According to DFT (PBEsol), zircon-type LuPO4 in I41/amd has a mean electron effective mass of 0.47 electron masses.
According to rVV10, hexagonal tungsten disulfide (+3% biaxial strain in the (0001) plane) has a mean electron effective mass of 0.44 electron masses.
At the DFT (PBE) level, CoNiF4 in Cmmm (remark: doubtful) shows a mean electron effective mass of 9.25 electron masses.
At the DFT (PBE) level, α-TeVO4 in P21/c (+4.5% uniaxial strain along [100]) (remark: doubtful) shows a mean electron effective mass of 2.14 electron masses.
At the DFT (PBEsol) level, Pb3Ge3WO12 in R3 (+2% biaxial strain in the (0001) plane, other dimensions held) (remark: doubtful) shows a mean electron effective mass of 1.95 electron masses.
According to optB88-vdW, YScGa2N4 in R3m has a mean electron effective mass of 0.32 electron masses.
At the DFT (PBE) level, Cu2InAlSe4 in P-3m1 shows a mean electron effective mass of 0.13 electron masses.
At the SCAN level, ScYAl2O6 in R32 shows a mean electron effective mass of 3.11 electron masses.
At the PBE+D3(BJ) level, Ga5Al3Se6S2 in P3m1 (+2% biaxial strain in the (0001) plane) shows a mean electron effective mass of 0.17 electron masses.
At the DFT (r2SCAN) level, SiGe9 in Imm2 (remark: doubtful) shows a mean electron effective mass of 0.13 electron masses.
According to DFT (r2SCAN), Ba2TiSnO6 in P4/mmm (+2% biaxial strain in the (110) plane, other dimensions held) has a mean electron effective mass of 0.38 electron masses.
According to PBEsol+D3(BJ), LuGa2AlO6 in Cm has a mean electron effective mass of 0.31 electron masses.
According to MS2, ScTaO4 in P21/c (on the lattice of YTaO4) (remark: doubtful) has a mean electron effective mass of 0.70 electron masses.
According to rSCAN, Tl3AsSe3 in R3m (on the lattice of Tl3AsS3) has a mean electron effective mass of 0.27 electron masses.
At the rev-vdW-DF2 level, Pb2BiTaO6 in Pmm2 shows a mean electron effective mass of 0.54 electron masses.
According to DFT (PBEsol), HfSn3O8 in P2/m (+2.4% biaxial strain in the (001) plane) has a mean electron effective mass of 0.23 electron masses.
At the DFT (PBE) level, wittichenite Cu3BiS3 (-3.6% biaxial strain in the (100) plane) shows a mean electron effective mass of 0.47 electron masses.
According to GLLB-SC, ScGe2SbS5 in P3m1 has a mean electron effective mass of 0.75 electron masses.
According to PBE+D3, rutile tin dioxide in P42/mnm (+1% uniaxial strain along [100]) has a mean electron effective mass of 0.17 electron masses. As measured, unstrained SnO2 (P42/mnm) has an electron mass of 0.3 m_e (density-of-states).
According to GLLB-SC, SiO2 (silica) in Fddd has a mean electron effective mass of 0.56 electron masses. When SiO2 (amorphous) is measured, the electron mass is 0.5 m_e (film, tunnelling effective mass, thermally grown thin oxide, Fowler-Nordheim tunnelling).
At the DFT (r2SCAN) level, Al3Ta3N8 in Pm shows a mean electron effective mass of 1.00 electron masses.
At the revPBE level, a sheet of WMoSe4 (+1.5% uniaxial strain along a shortest lattice vector) shows a mean electron effective mass of 0.45 electron masses.
At the DFT-LDA level, In3Se2S in Cm (+2% biaxial strain in the (100) plane, other dimensions held) (remark: doubtful: the gap is so narrow that the bands may be inverted) shows a mean electron effective mass of 0.06 electron masses.
According to mBJ, Ba2PbSnO6 in Fm-3m has a mean electron effective mass of 0.13 electron masses.